Simulation summary

When a defect pair of an yttrium atom occupying a lanthanum lattice site and a zirconium atom occupying a lanthanum lattice site in hexagonal La<sub>2</sub>O<sub>3</sub> (charge 0, spin 1/2, about Cs symmetry, nucleus: La with 7 O at 2.38 to 2.68 Å, 4.0 Å from the atom with the most spin, mean of 2 alike) is calculated with r2SCAN on HSE06 geometries (remark: this charge is never the stable one; the isotropic part lacks core polarization), the isotropic ¹³⁹La hyperfine coupling a is 15.2 MHz and the axial ¹³⁹La hyperfine coupling b (A∥ = a + 2b) is 0.46 MHz.